crystal; symmetry; case; method; remark; result; expt.
NaIn2; P6/mmm; (10-11) surface, 11.1 Å film; DFT (PBE); -; electronic density of states near the Fermi level (within about 0.2 eV) 0.475 states/eV per atom; -
Hf2CN; #164; (10-10) surface plane, d_slab = 11.0 Å; SevenNet-0 (machine-learned potential); -; surface energy 2.01 J m⁻²; -
Hg3Zn3Se3Te2S; P31m; -; PET-OMAD-S (machine-learned potential); -; formation energy -0.36 eV/atom; -
cuprite (Cu2O); -; (111) surface plane, d_slab = 10.0 Å; HSE03; -; EA 4.05 eV; Cu2O (cuprite, Pn-3m): electron affinity = 3.1 eV (300 K, approximate value)
HfZr3O8; #38; V(O) (q = 0) (site 4 of 6), 24-atom supercell, elemental reference states; WC; doubtful: it includes the strain energy of another functional's geometry; ΔEf 6.36 eV; -
Fe2CuPdN; P4/mmm; -; r2SCAN meta-GGA; -; net spin moment 1.19 μB/atom; -
SiO2; #33; (010) surface plane, d_slab = 14.2 Å; rigid-ion Morse (force field); doubtful; surface energy 2.02 J m⁻²; SiO2 (amorphous): mean surface energy = 0.259 J/m² (296 K, surface enthalpy, dried precipitated silica gel, heat of solution calorimetry)
VWSi4; #12; (110) surface plane, d_slab = 8.8 Å; DFT (PBEsol); -; workfunction 5.00 eV; -
NiTe; -; (10-10)-oriented slab, about 14 Å thick, with sulfur in place of the outermost tellurium; DFT-LDA; -; workfunction 5.33 eV; -
rocksalt TiN; -; S(N), 12.5% S doping; DFT (PBE); -; electronic density of states near the Fermi level (within about 0.4 eV) 0.343 states/eV per atom; -
SnGe2Si5; #6; -; DFT (PBE); -; "average nearest-neighbor distance around Sn (CN = 4) 2.588 Å; average nearest-neighbor distance around Ge (CN = 4) 2.465 Å"; -
VWN2; Imm2; -; r2SCAN meta-GGA; -; "electronic density of states near the Fermi level (within about 0.2 eV) 0.517 states/eV per atom; ⟨vF⟩ 3.924 10⁵ m/s"; -
Sr3HfTaNbO9; #38; -; r2SCAN meta-GGA; doubtful: the cell and its end members may not have kept one structure; Sr3HfNb2O9–Sr3HfTa2O9 mixing energy (Cmmm endmembers as reference) -5.109 meV/atom; -
zincblende AlP; #216; (110) surface plane, d_slab = 13.5 Å; PBE+D3(BJ); -; EA 4.57 eV; -
zincblende TaC; -; -; SevenNet-l3i5 (machine-learned potential); -; formation energy -0.13 eV/atom; TaC (Fm-3m): formation enthalpy = -144.1 kJ/mol, or -0.7467 eV/atom (298 K)
Cr; #229; (111) surface plane, d_slab = 6.5 Å; r2SCAN+rVV10; -; electronic density of states near the Fermi level (within about 0.2 eV) 1.269 states/eV per atom; -
beta-Si3N4; -; O(N) (site 2 of 2), 1/16 substitution; r2SCAN meta-GGA; doubtful; "M_tot per cell 0.111 μB; max. atomic spin moment ms 0.011 μB"; -
SnGeTi2O8; #47; -; AM05; -; formation energy -2.37 eV/atom; -
TiNiSi4; #166; (11-20) surface plane, d_slab = 7.3 Å; DFT (PBEsol); -; workfunction 4.58 eV; -
InGaSe2; #160; 2D slab, thickness of 3 layers; PBE+D3(BJ); -; "avg. NN distance rNN 2.572 Å; thickness between the outermost atoms 21.41 Å; average interlayer spacing 8.140 Å"; -
Cu2InGaO4; #164; Hg(Ga), 1/4 substitution; PBE+D3(BJ); -; calculated energy separation between the highest filled and lowest empty states 0.000 eV; -
GePb3C3Sn; #25; -; r2SCAN+rVV10; doubtful: it includes the strain energy of another functional's geometry; formation energy 1.08 eV/atom; -
SnSi5C6; #156; Ga(Si) (site 3 of 5), 5% Ga doping; DFT (PBE); doubtful; mean distance between the dopant and its 4 nearest neighbours 2.049 Å; -
K5Sr2Sb3; #139; -; r2SCAN meta-GGA; -; electron band mass 0.20 m_0; -